Computed values

surface reaction CH2NH_ads → CH2N_ads + H_ads on CoSi2(110), Co/Si termination by optB88-vdW//rev-vdW-DF2 (remark: the same calculation in rev-vdW-DF2 missed its lab check) => Ea from the adsorbed reactant 1.43 eV, ETS relative to the gas-phase reactant -0.57 eV
bare Rh(111), I atom (in I3Ti; bonded to Ti, and to 3 Rh of the surface; one of 2 alike) of reacted TiI4 (split into I3Ti (on Rh) and I (on Rh)), coverage 1.01 per nm² by RPBE ΔSCF on r2SCAN+rVV10 geometries (remark: its lab check passed, but had no case like this; other products may be lower) => EB(I 3d5/2) (EF = 0, calibrated to one experimental line) 619.87 eV